First-principles data

Calculations on the reaction PH2C(CH3)3(g) → PHC(CH3)3* + H* (dissociative adsorption; PHC(CH3)3 goes to the In atom and H to the P atom) at two top atoms that surface each other across a trough (bare In and bare P) on clean (110) InP (1.47 nm² surface cell) with r²SCAN+rVV10 yield a product bond length r(P–In) for the newly formed bond of 2.55 angstrom and a product bond length r(H–P) for the newly formed bond of 1.42 angstrom.